DFT results

r2SCAN meta-GGA run on BaYBi in I4/mmm, (100) surface, 9.8 Å film finished: average nearest-neighbor distance = 3.408 Å, distance between the top and bottom atomic planes of the slab = 8.067 Å, smallest interatomic separation = 3.259 Å
HISS run on SrCa3Cu4 in P3m1, (11-20) surface, 8.3 Å film finished: electron work function = 2.95 eV
r2SCAN+SOC run on Ag5PO4Te in P4/nmm, Bi substituting for Te, 1 in 4 finished: ΔE_sub = 1.05 eV
HSEsol run on CuSbF6 (copper(I) hexafluoroantimonate) in Fm-3m, neutral interstitial Cu (Cu_i), 32-atom supercell finished: M_tot per cell = 0.425 μB, largest on-site spin moment = 0.028 μB
EAM (force field) run on ZrFeNiPd3 in R3m (remark: doubtful: the cell and its end members may not have kept one structure) finished: ΔH_mix relative to ZrFeNi4 (F-43m) and ZrFePd4 (F-43m) = 34.54 meV/atom
HISS run on CeRh2Ge2 in I4/mmm, (100) slab, 8.2-Å-thick slab (remark: doubtful) finished: electron work function = 4.03 eV
r2SCAN meta-GGA run on Sb2STe2, two-dimensional (2D) nanosheet (remark: doubtful) finished: electron affinity χ = 4.52 eV
HSE06 hybrid DFT run on YMn2GeSi in I4mm finished: computed band gap Eg = 0.00 eV
WC run on GaAlBP3 in P3m1, neutral B on the Ga site (BGa), vs. pure elements, 54 atoms/cell (remark: doubtful: it includes the strain energy of another functional's geometry) finished: defect formation energy = 0.27 eV
PET-MAD-S 1.6 (machine-learned potential) run on Ru5PdGa5Pb in P1, two solute atoms far from each other (remark: doubtful: the cell, or its vacuum, may be too small for this result) finished: defect pairing energy (negative when pairing is favourable) = 0.028 eV
HSE06 hybrid DFT run on Cd4HgZn3Se8 in Cm, neutral Cd vacancy (site 1 of 4), 32-atom cell finished: computed largest gap near EF = 1.390 eV, computed HOMO-LUMO gap = 0.000 eV
DFT (PBEsol) run on Hf2Sn2S7Se in Pm, Al substitutional on Sn (AlSn) (next to 4 S and 2 Se), site fraction 1/4 (remark: doubtful: it includes the strain energy of another functional's geometry) finished: ΔE_sub = -1.05 eV
HISS run on Nb8Au in I4/mmm, (110) slab, 6.8-Å-thick slab finished: computed band gap Eg = 0.00 eV
r2SCAN meta-GGA run on Mn5Fe in P1 finished: DOS near EF (about ±0.4 eV) = 1.255 states/eV per atom
DFT (PBEsol) run on AgBiF5 in C2/c, Cu substitutional on Ag (CuAg), site fraction 1/4 (remark: doubtful) finished: DOS near EF (about ±0.4 eV) = 0.185 states/eV per atom, M_tot per cell = 0.017 μB, largest on-site spin moment = 0.515 μB
HSE06 hybrid DFT run on CoTi2S4 in C2/m, (001) slab, 10.2-Å-thick slab (remark: doubtful: it includes the strain energy of another functional's geometry) finished: E_surf = 1.59 J/m^2
HSE06 hybrid DFT run on La3Cu2Zn7 in C2/m, (100) slab, 8.8-Å-thick slab finished: DOS near EF (about ±0.2 eV) = 0.561 states/eV per atom
r2SCAN meta-GGA run on MgMnAu2 in P4/mmm, vanadium substitutional on Mn, site fraction 1/8 finished: DOS near EF (about ±0.4 eV) = 0.403 states/eV per atom, spin polarization ratio near the Fermi energy = -0.69 %, M_tot per cell = 33.87 μB, largest on-site spin moment = 4.327 μB
DFT (PBEsol) run on Zr3Cr2N5 in C2/m, (100) slab, 4.4-Å-thick slab finished: electron work function = 4.55 eV
DFT (PBEsol) run on LaIrGe2, (001)-cut slab, thickness of about 9 Å, with substitution of the outermost Ir by Ni finished: electron work function = 3.89 eV
DD-r2SCANH run on two-layer pseudowollastonite (calcium metasilicate) in C2/c, Na substitutional on Ca (NaCa) (site 1 of 2), site fraction 1/6 (remark: doubtful: the k-mesh, or the interpolation on it, may be too coarse) finished: computed largest gap near EF = 7.104 eV, computed HOMO-LUMO gap = 0.813 eV
DFT-LDA run on SnGe3 in Pmm2, (110) slab, 10.6 Å film with H-terminated surfaces finished: electron affinity χ = 3.48 eV
r2SCAN meta-GGA run on Mg5Ag4Zn in P4/mmm, (101) slab, 9.8-Å-thick slab finished: average nearest-neighbor distance = 2.808 Å, distance between the top and bottom atomic planes of the slab = 8.971 Å, smallest interatomic separation = 2.743 Å
PET-MAD-S 1.6 (machine-learned potential) run on Y5ScAsS5 in P1 finished: volume per atom = 21.1 Å³ per atom
optB88-vdW run on α-vanadium pentoxide in Pmmn, Na substitutional on vanadium (Na_V), site fraction 1/8 (remark: doubtful: it includes the strain energy of another functional's geometry) finished: ΔE_sub = 7.40 eV
MACE-MPA-0 (machine-learned potential) run on Mg4Zn3 in P6_3/m finished: elastic modulus C44 = 17.53 GPa, ν_VRH = 0.337, vL (polycrystal) = 4.088 km/s, transverse elastic wave velocity in the polycrystal = 2.030 km/s, Debye temperature (elastic) = 255.6 K
r2SCAN meta-GGA run on Ta4V4FeCo3 in P422 finished: DOS near EF (about ±0.4 eV) = 1.080 states/eV per atom, ΔH_mix relative to TaVCo (P4/nbm) and TaVFe (P4/nbm) = -0.961 meV/atom
r2SCAN meta-GGA run on Ir2RhAl8 in Immm, (001) slab, 5.7-Å-thick slab finished: E_surf = 1.81 J/m^2
DFT (PBEsol) run on Ta5Mo in P-3m1, Mn substitutional on Mo (MnMo), site fraction 1/6 finished: DOS near EF (about ±0.4 eV) = 1.092 states/eV per atom
r2SCAN meta-GGA run on In2AlNP2 in Imm2, (010) slab, 9.8-Å-thick slab finished: average nearest-neighbor distance = 2.253 Å, distance between the top and bottom atomic planes of the slab = 8.622 Å, smallest interatomic separation = 1.933 Å
PET-OMat-S (machine-learned potential) run on Sc8Ru2Al in Cm, W substituting for Sc (5-fold site), 1 in 24 finished: ΔE_sub = 1.74 eV
HSE06 hybrid DFT run on Sc3Cu4Si2 in P-62m, (10-10) slab, 21.9-Å-thick slab finished: electron work function = 3.48 eV